PET-OMAD-S+D3(BJ) (machine-learned potential) gives In3Ga2AlAs6 (P-4m2) (uniaxial strain ∥ [100]: +2.4%) a volume of 25 Å3/atom.
PET-MAD-S 1.6 (machine-learned potential) gives Ga3AlN4 (P3m1) a volume of 11 Å3/atom.
DFT (PBEsol) gives BaTi3O6 (P4/mmm) a volume of 12 Å3/atom.
PET-OMat-S (machine-learned potential) gives ordered Si0.5Sn0.5 (Cm) a volume of 28 Å3/atom.
GFN1-xTB (tight binding) gives Ga5P2As2Sb (R3m) (-2.4% biaxial strain in the (10-10) plane) a volume of 24 Å3/atom.
optB88-vdW gives RhCuAl2 (Fm-3m) a volume of 14 Å3/atom.
PET-MAD-S 1.6 (machine-learned potential) gives monoclinic tricadmium tellurate a volume of 13 Å3/atom.
DFT (PBEsol) predicts that SrHfNi4Si4 (C2/m) (biaxial ε_∥ = +1.5%, (010) plane) has a volume of 15 Å3/atom.
GFN1-xTB (tight binding) predicts that ordered Si0.375Ge0.625 (P3m1) has a volume of 23 Å3/atom.
DFT (PBE) predicts that MnCrC2O6 (R-3) has a volume of 10 Å3/atom.
DFT (PBEsol) predicts that Al6P5As (P3m1) has a volume of 21 Å3/atom.
MACE-MPA-0 (machine-learned potential) predicts that NaScMn4As4 (C2/m) has a volume of 16 Å3/atom.